Experimentally, In0.5Al0.5N (alloy, wurtzite, P63mc) has an optical gap of 2.56 eV (film, sputtered on sapphire, degenerate n-type 10^20-10^21 cm-3, Burstein-Moss shifted). With HSE06, we obtain for the ordered In0.5Al0.5N(11-20) surface (space group P3m1) (film 10.0 angstroms in thickness) a computed band gap Eg of 2.0 eV.